Calculated properties

| formula | space group | case | method | remark | result |
|---|---|---|---|---|---|
| amorphous indium gallium zinc oxide with an atomic ratio of In:Ga:Zn = 4:2:3 | - | In atom (bonded to 5 O; 3.72 Å from the defect) at an O vacancy holding one H (charge -1; as H on metal; the missing O was bonded to 3 In; nearest metals In at 1.4 Å, In at 2.1 Å, In at 2.3 Å, Zn at 2.9 Å and Zn at 3.3 Å) | LAK on r2SCAN geometries | such values missed their lab check, which had only other elements; a learned potential made the glass; it may ionize in a larger cell; metals trap two of the electrons, and in HSE06 such forms are almost never as stable as charge +1 | ¹¹⁵In quadrupole coupling C_Q (eQV_zz/h) 150 MHz |
| IrH(PF₃)(ads) → Ir(PF₃)(ads) + H(ads) on IrAl(110) with mixed Al/Ir termination | - | - | harmonic transition-state theory on rev-vdW-DF2 | this method missed its lab check on barriers | log10 k_fwd (s⁻¹) at 200 °C 9.3; log10 k_fwd (s⁻¹) at 300 °C 10.0; log10 k_fwd (s⁻¹) at 400 °C 10.6; 300 °C reverse rate constant per site at unit coverages, log10(k/s⁻¹) 11.1 |
| aluminum in place of an tantalum atom in amorphous Ta₅₀C₂₅N₂₅ | - | averaged over sites | PBEsol on r2SCAN geometries | not checked against measurements; a learned potential made the glass; some hops end in hardly any well; only 2 sites gave a value; sites were chosen for an easy hop of the host's atom | jump barrier into an adjacent tantalum vacancy 0.05 eV; ΔE_a vs Ta self-diffusion, vacancy hop (barrier difference − binding) -1.53 eV |
| gas-phase ion-pair formation e⁻ + GaCl2(SMe) → GaCl(SMe)⁺ + Cl⁻ + e⁻ | - | - | ωB97M-V//ωB97X-D3(BJ) | not checked against measurements | thermodynamic threshold energy at 0 K 8.01 eV |
| the intermediate in the aqueous cleavage of the Si-O bond of Si(OH)-O at a corner of the prism Si6O9, on the edge between its two triangles, whose other corners bear H (a cluster model of SiO2) by HF with H3O⁺ | - | 3 further explicit waters, etchant at 1 mol/L, its parts already together, associative path; at this point: adduct | ωB97M-V/SMD//B3LYP-D4 | - | Wiberg index of the scissile Si–O bond to the leaving group 0.65; q_IAO(central Si) 1.91 e; q_IAO(leaving O) -1.00 e; WBI of the newly formed Si–F bond 0.44 |
| non-crystalline HfO₂ | - | reaction Hf-O + H2 → Hf-H + H-O of one molecule with one Hf-O bond, lowest obtained in a survey of bonds of the same type | PBE0-D3(BJ) on r2SCAN+rVV10 geometries | the same calculation in r2SCAN+rVV10 missed its lab check on reaction energies; a learned potential made the glass; the search is unsure in glasses with a metal; the attacked bond doesn't fully break | Δ_rE relative to the infinitely separated molecule and glass, negative if exoergic 0.01 eV |
| clean iridium (111) surface | - | reaction Co(C5H5)(CO)* → Co(C5H5)* + CO* (further dissociation; following CoCp(CO)2 → Co(C5H5)(CO)* + CO*; the grafted Co is bonded to three Ir of the surface), cell cross-section 1.02 nm² parallel to the surface | rev-vdW-DF2//r2SCAN+rVV10 | not checked against measurements; a structure isn't fully relaxed; other bonds change too; the saddle may be that of another motion | barrier height with respect to the start of the path 0.06 eV; maximum uphill energy along the reaction pathway, from any state to any later one 0.06 eV |
| nitrogen substituting for oxygen in amorphous gallium zinc oxide with Ga:Zn = 1:1 | - | at an O site with original Ga–O bond lengths of 1.88, 1.88 and 1.97 Å | DD-PBE0 | a learned potential made the glass; not checked against measurements, and a related check on crystals missed; a single hole may be bound too weakly; one site in one model | effective U of the defect 0.44 eV |
| In-site-doped InAs (F-43m) with 5.6×10²⁰ B atoms per cm³ (3.12% of that sublattice) | - | neutral dopant repeated periodically, cell clamped at the dopant-free r2SCAN+rVV10 lattice, SO coupling ignored | HSE06 on r2SCAN geometries | not checked against measurements | conduction electron group velocity as a fraction of the undoped band's at the filling level for one electron per dopant atom, corrected for folding by the dopant superlattice 0.95; unfolded CB spectral weight at E_F assuming 1 e⁻ per dopant 79 %; contribution of boron orbitals to the conduction band at the hypothetical Fermi surface for one electron per dopant 1.9 %; conduction-band character from the original atom on the dopant site before substitution, at the one-electron-per-dopant Fermi level 1.9 % |
| adsorbed SiOC(CH₃)(CHC(CH₃)(O)) on CoSi(100) with Co/Si termination | - | - | RPBE//rev-vdW-DF2 | the same calculation in rev-vdW-DF2 missed its lab check; some starts fell apart, so it may be short-lived | ΔE_form (ref. CH₄(g), H₂O(g), SiH₄(g), H₂(g)) 5.85 eV |
| α-quartz silica | P3₂21 | pair made of the H interstitial and Si-site Al (Hᵢ–Al_Si), charge -1, spin 1/2, about C1 symmetry, nucleus: H with 6 O at 2.24 to 2.48 Å, 1 Al at 2.44 Å and 1 Si at 2.53 Å, part of the defect and with the most spin | DFT-HSE06 | this charge is never the stable one | isotropic hyperfine constant a of the ¹H nucleus 1432 MHz; ¹H anisotropic hyperfine constant b (A∥ = a + 2b) 2.22 MHz; ∫(ρ↑ − ρ↓) dV over the atom's Voronoi cell 0.829 electrons; N_s↑ − N_s↓ in the atom's PAW sphere 0.382 electrons; PAW-sphere p spin population of the atom 0.001 electrons |
| dissociation of an adsorbed C6 chain into 2 adsorbed CCC fragments on the Si-terminated CoSi₂(111) surface | - | chain-C6: a chain of bare carbon atoms | r2SCAN+rVV10//rev-vdW-DF2 | not checked against measurements; the surface itself rearranges | energy change of the surface reaction, each species adsorbed on its own 1.27 eV |
| a-In-Ga-O (cation ratio In:Ga = 1:1) | - | Ga atom (bonded to 5 O; 3.62 Å from the defect) at an O vacancy (charge +2; the missing O was bonded to 1 In and 2 Ga; nearest metals Ga at 1.9 Å, In at 2.5 Å, Ga at 2.7 Å, In at 3.4 Å and Ga at 3.5 Å) | LAK on r2SCAN geometries | such values missed their lab check; a learned potential made the glass; includes a lasting rearrangement of the glass; the sign means little, as η is near 1 | NQCC C_Q for Ga-71 -12.5 MHz |
| isolated neutral Cd–Hf diatomic system | - | energetically lowest electronic state obtained | scalar-relativistic r2SCAN | - | highest occupied molecular orbital (HOMO) energy at r = 1.5 Å -4.46 eV; highest occupied molecular orbital (HOMO) energy at r = 1.6 Å -4.32 eV; highest occupied molecular orbital (HOMO) energy at r = 1.8 Å -3.98 eV; highest occupied molecular orbital (HOMO) energy at r = 2 Å -3.67 eV; highest occupied molecular orbital (HOMO) energy at r = 2.2 Å -4.26 eV; highest occupied molecular orbital (HOMO) energy at r = 2.4 Å -4.30 eV |
| amorphous InGaZnO₄ generated with a cooling rate of 3 K/ps | - | O atom (bonded to 2 Ga and 1 Zn; 2.70 Å from the defect) at interstitial H (charge -1; as H on metal; nearest metals Ga at 1.6 Å, Zn at 2.0 Å, Zn at 2.4 Å, Ga at 3.1 Å and Zn at 3.1 Å) | DFT-r2SCAN | not checked against measurements; a learned potential made the glass; usually not the lowest form at this charge; without the cell's charged background, about 0.2 eV higher per unit of positive charge; with the core hole its sign may differ | initial-state ΔBE(O 1s) vs. the O mean in the defect-free film 0.11 eV; initial-state oxygen 1s core-electron binding energy minus that of the same atom without the defect 0.08 eV |
| gaseous InEt2Cl⁻ | - | doublet, anion of: chlorodiethylindium | ωB97X-D3(BJ) | - | net Hirshfeld charge on the In atom 0.16 e; stockholder (Hirshfeld) charge on each ethyl ligand -0.35 e; net Hirshfeld charge on the Cl atom -0.47 e; Hirshfeld spin density on In 0.71; Hirshfeld spin population on each ethyl ligand 0.12; Hirshfeld spin density on Cl 0.04 |
| unsupported monoclinic θ-Al₂O₃(001) film (C2/m, 6 cation layers) | - | indexed on a 11.8 × 2.9 × 5.6 Å cell, 2×1 cell, with 1 × (3 O replaced by 2 N) on each face per 34 Å² cell | r2SCAN+rVV10 | not checked against measurements | surface excess stress parallel to the cell edge of length 5.81 Å (positive values indicate tension) -4.67 N/m; tension-positive surface stress at right angles to the cell's 5.81 Å side 7.43 N/m; abs. shear surface stress (along the 5.81 Å cell axis) 0.17 N/m |
| wet-etch step in which aqueous F⁻ breaks the Ge-N bond of Ge(OH)₃-NHGe(OH)₃ (a surface cluster model of surface-oxidized germanium nitride) | - | 1 M etchant, 3 more waters treated explicitly, associative channel | LC-ωPBE-D3(BJ)/SMD//B3LYP-D4 | this method missed its lab check | relative Gibbs energy of the pre-reactive complex (25 °C, separated reactants as zero) 17.8 kJ/mol; Gibbs energy of activation Δ‡G for TS1 measured from the isolated reactants (formation of the Ge-F bond, 25 °C) 28.1 kJ/mol; ΔG of the first intermediate (adduct) vs. separated reactants at 25 °C 12.9 kJ/mol; free energy of the hydrogen-transfer transition state TS2 with respect to the isolated reactants at 25 °C 57.7 kJ/mol; G(INT2, adduct) − G(separated reactants) at 25 °C 28.4 kJ/mol; Gibbs free energy of the third intermediate (adduct) relative to the separated reactants at 25 °C 38.9 kJ/mol |
| bixbyite indium oxide | Ia3̄ | In-site B (BIn), at the 24d position, 6 × O at ⟨d⟩ = 2.19 Å | r2SCAN with HSE06 band edges + a polaron self-interaction correction | a charge may not be stable | zero-phonon line for electron capture in charge state +1 1.53 eV; structural relaxation energy after a defect of charge +1 captures an electron 0.86 eV; avg. phonon energy (e⁻ capture at q = +1) 49 meV; Huang–Rhys factor (lower bound) for electron capture in the +1 charge state 17.5; classical barrier for nonradiative electron capture in the +1 charge state 0.13 eV; free-to-bound emission linewidth at 300 K (electron capture in charge state +1) 0.56 eV |
| gaseous BMe3 | - | name: trimethylborane | B2GP-PLYP-D3(BJ)//ωB97X-D3(BJ) | - | VIE 10.84 eV; adiabatic ionisation potential (AIP) 9.80 eV |
| clean (111) surface of copper | - | reaction pyridine → C5H4N* + H* (by C-H scission), lateral cell area 0.88 nm², under 10 Pa of gas | transition-state theory on r2SCAN+rVV10 | this method missed its lab check on sticking probabilities | E_a(from adsorbed state, 250 °C) in the Arrhenius rate law 0.90 eV; log10 of the forward prefactor in s⁻¹ at 250 °C, with the adsorbed state as the initial state 12.6; log10 of the rate constant from the adsorbed state in s⁻¹ at 250 °C 3.9; base-10 logarithm of the reverse rate coefficient in s⁻¹ at 250 °C 5.2; log10 of the reactive sticking coefficient at 250 °C -4.2 |
| clean (0001) surface of ruthenium | - | AlCl3 adsorbed on a full inhibitor layer of aniline (bound by aniline → C6H6N* + ½ H2; 1.9 per nm²), less one molecule per cell,, cell footprint 1.57 nm² | transition-state theory on rev-vdW-DF2//r2SCAN+rVV10 | not checked against measurements; with estimated vibrations | activation energy of non-dissociative desorption at 250 °C (Arrhenius) 2.41 eV; log10 of the molecular desorption rate constant in s⁻¹ at 150 °C -11.7; log10 of the molecular desorption rate constant in s⁻¹ at 250 °C -6.2; log10 of the molecular desorption rate constant in s⁻¹ at 350 °C -2.5 |
| an extra Ag atom in amorphous TaB2 | - | relaxed from the largest voids, mean over sites | RPBE on r2SCAN geometries | not checked against measurements; a learned potential made the glass | dissolution energy relative to bulk Ag 2.80 eV |
| isolated neutral N–S diatomic system | - | collision: head-on, energy: CM frame, electronic state: lowest found | scalar-relativistic CCSD(T) | not checked against measurements | distance of closest approach at 1 eV 1.173 Å; distance of closest approach at 3 eV 1.137 Å; distance of closest approach at 10 eV 1.052 Å; distance of closest approach at 30 eV 0.923 Å; distance of closest approach at 100 eV 0.732 Å; distance of closest approach at 300 eV 0.506 Å |